r²SCAN+rVV10 shifted to the HSE06 gap gives AuAmBr6 [C2/m] a computed E_onset − Eg of 0.05 eV, a photon energy at which the direct absorption coefficient reaches 10 μm⁻¹ of 1.36 eV and a photovoltaic efficiency limit of a 0.5 μm film from direct optical transitions of 31.3 %.
DFT-r2SCAN predicts that Nb2Te3O11 [P21212] has a mean Bader basin volume V_Bader of Nb of 9.3 Å3, a mean Bader basin volume V_Bader of Te of 18.1 Å3 and a mean Bader basin volume V_Bader of O of 15.9 Å3.
DFT-r2SCAN gives K2Mg2PoO6 [C2/m] a dNN(Po–O) of 2.06 Å, a dNN(Mg–O) of 2.12 Å and a dNN(K–O) of 2.69 Å.
DFT-r2SCAN predicts that Ca2PtIn6 [P-3m1] has a volume-normalized absorption cross section of a small nanosphere in water (400–700 nm) of 18 μm²/μm³ and a volume-normalized absorption cross section of a small nanosphere in water (700–1350 nm) of 3.3 μm²/μm³.